DFT results

orthorhombic Zr3Rh2Pd [Cmmm]
functional: r2SCAN meta-GGA
C_abs/V of a small sphere in water (400–700 nm): 21 μm²/μm³
C_abs/V of a small sphere in water (700–1350 nm): 5.1 μm²/μm³

orthorhombic ordered Ba0.5Ca0.5Zn2 [Immm]
functional: r2SCAN meta-GGA
C_abs/V of a small sphere in water (400–700 nm): 37 μm²/μm³
C_abs/V of a small sphere in water (700–1350 nm): 4.3 μm²/μm³

La2Zn6Si3 [P-62m]
functional: r2SCAN meta-GGA
C_abs/V of a small sphere in water (400–700 nm): 9.3 μm²/μm³
C_abs/V of a small sphere in water (700–1350 nm): 2.7 μm²/μm³

PdZn2Al [P4/mmm]
functional: r2SCAN meta-GGA
C_abs/V of a small sphere in water (400–700 nm): 18 μm²/μm³
C_abs/V of a small sphere in water (700–1350 nm): 4.1 μm²/μm³

tetragonal ZrCu4Ge2 [P42/mnm]
functional: r2SCAN meta-GGA
C_abs/V of a small sphere in water (400–700 nm): 14 μm²/μm³
C_abs/V of a small sphere in water (700–1350 nm): 6.2 μm²/μm³

orthorhombic Sc6MgIn5 [Immm]
functional: r2SCAN meta-GGA
C_abs/V of a small sphere in water (400–700 nm): 17 μm²/μm³
C_abs/V of a small sphere in water (700–1350 nm): 3.9 μm²/μm³

rhombohedral Zr2B [R3m]
functional: r2SCAN meta-GGA
C_abs/V of a small sphere in water (400–700 nm): 16 μm²/μm³
C_abs/V of a small sphere in water (700–1350 nm): 4.7 μm²/μm³

orthorhombic Y2C (diyttrium carbide) [Cmcm]
functional: r2SCAN meta-GGA
C_abs/V of a small sphere in water (400–700 nm): 18 μm²/μm³
C_abs/V of a small sphere in water (700–1350 nm): 6.6 μm²/μm³

BaSr2Pd2 [Cmc21]
functional: r2SCAN+rVV10
C_abs/V of a small sphere in water (400–700 nm): 28 μm²/μm³
C_abs/V of a small sphere in water (700–1350 nm): 8.5 μm²/μm³

D022 zirconium trialuminide
functional: r2SCAN meta-GGA
C_abs/V of a small sphere in water (400–700 nm): 8.3 μm²/μm³
C_abs/V of a small sphere in water (700–1350 nm): 5.9 μm²/μm³

tetragonal Y2Cu3AgGe4 [P-4m2]
functional: r2SCAN meta-GGA
C_abs/V of a small sphere in water (400–700 nm): 15 μm²/μm³
C_abs/V of a small sphere in water (700–1350 nm): 6.2 μm²/μm³

tetragonal CaHfTiIr2 [I-4m2]
functional: r2SCAN meta-GGA
C_abs/V of a small sphere in water (400–700 nm): 14 μm²/μm³
C_abs/V of a small sphere in water (700–1350 nm): 7.2 μm²/μm³

monoclinic Sr2MgAg3 [Cm]
functional: r2SCAN meta-GGA
C_abs/V of a small sphere in water (400–700 nm): 31 μm²/μm³
C_abs/V of a small sphere in water (700–1350 nm): 5.6 μm²/μm³

LaAu4Si2 [Cmmm]
functional: r2SCAN meta-GGA
C_abs/V of a small sphere in water (400–700 nm): 18 μm²/μm³
C_abs/V of a small sphere in water (700–1350 nm): 6.0 μm²/μm³

tetragonal Y5Pd2Bi [I4/mcm]
functional: r2SCAN meta-GGA
C_abs/V of a small sphere in water (400–700 nm): 21 μm²/μm³
C_abs/V of a small sphere in water (700–1350 nm): 6.5 μm²/μm³

orthorhombic Ni2CuIn [Pmmn]
functional: r2SCAN meta-GGA
C_abs/V of a small sphere in water (400–700 nm): 21 μm²/μm³
C_abs/V of a small sphere in water (700–1350 nm): 5.9 μm²/μm³

tetragonal Ca2LaMg5 [I4/mmm]
functional: r2SCAN meta-GGA
C_abs/V of a small sphere in water (400–700 nm): 25 μm²/μm³
C_abs/V of a small sphere in water (700–1350 nm): 5.7 μm²/μm³

rhombohedral RhPdPt2 [R-3m]
functional: r2SCAN meta-GGA
C_abs/V of a small sphere in water (400–700 nm): 11 μm²/μm³
C_abs/V of a small sphere in water (700–1350 nm): 2.0 μm²/μm³

TaRh2Zn [I4/mmm]
functional: r2SCAN meta-GGA
C_abs/V of a small sphere in water (400–700 nm): 8.5 μm²/μm³
C_abs/V of a small sphere in water (700–1350 nm): 5.6 μm²/μm³

tetragonal Ba2AgTe4 [P-4m2]
functional: r2SCAN+rVV10
C_abs/V of a small sphere in water (400–700 nm): 24 μm²/μm³
C_abs/V of a small sphere in water (700–1350 nm): 5.7 μm²/μm³

orthorhombic Rh2IrPt [Pmmm]
functional: r2SCAN meta-GGA
C_abs/V of a small sphere in water (400–700 nm): 6.7 μm²/μm³
C_abs/V of a small sphere in water (700–1350 nm): 1.4 μm²/μm³

tetragonal MnCoAl2 [I4/mmm]
functional: r2SCAN meta-GGA
C_abs/V of a small sphere in water (400–700 nm): 14 μm²/μm³
C_abs/V of a small sphere in water (700–1350 nm): 4.3 μm²/μm³

monoclinic Y2Zr3Rh2 [C2/m]
functional: r2SCAN meta-GGA
C_abs/V of a small sphere in water (400–700 nm): 16 μm²/μm³
C_abs/V of a small sphere in water (700–1350 nm): 4.9 μm²/μm³

rhombohedral AgSb2TeS3 [R-3m]
functional: r2SCAN+rVV10
C_abs/V of a small sphere in water (400–700 nm): 6.3 μm²/μm³
C_abs/V of a small sphere in water (700–1350 nm): 2.1 μm²/μm³

YRuRhSn [F-43m]
functional: r2SCAN meta-GGA
C_abs/V of a small sphere in water (400–700 nm): 12 μm²/μm³
C_abs/V of a small sphere in water (700–1350 nm): 4.8 μm²/μm³

cubic K6Hg2O [Fm-3m]
functional: r2SCAN meta-GGA
C_abs/V of a small sphere in water (400–700 nm): 47 μm²/μm³
C_abs/V of a small sphere in water (700–1350 nm): 21 μm²/μm³

tetragonal MnCo5Ga4 [P4/mmm]
functional: r2SCAN meta-GGA
C_abs/V of a small sphere in water (400–700 nm): 15 μm²/μm³
C_abs/V of a small sphere in water (700–1350 nm): 6.4 μm²/μm³

tetragonal CaCu2Ge2 [P4/nmm]
functional: r2SCAN meta-GGA
C_abs/V of a small sphere in water (400–700 nm): 28 μm²/μm³
C_abs/V of a small sphere in water (700–1350 nm): 4.4 μm²/μm³

Ba4Mg3In [P4/mmm]
functional: r2SCAN meta-GGA
C_abs/V of a small sphere in water (400–700 nm): 30 μm²/μm³
C_abs/V of a small sphere in water (700–1350 nm): 9.5 μm²/μm³

tetragonal La3Ga2Al [P4/mmm]
functional: r2SCAN meta-GGA
C_abs/V of a small sphere in water (400–700 nm): 14 μm²/μm³
C_abs/V of a small sphere in water (700–1350 nm): 3.1 μm²/μm³

RbPTeSe3 [C2/m]
functional: r2SCAN+rVV10
C_abs/V of a small sphere in water (400–700 nm): 7.4 μm²/μm³
C_abs/V of a small sphere in water (700–1350 nm): 10 μm²/μm³

tetragonal Ca2PtIn8 [P4/mmm]
functional: r2SCAN meta-GGA
C_abs/V of a small sphere in water (400–700 nm): 13 μm²/μm³
C_abs/V of a small sphere in water (700–1350 nm): 2.8 μm²/μm³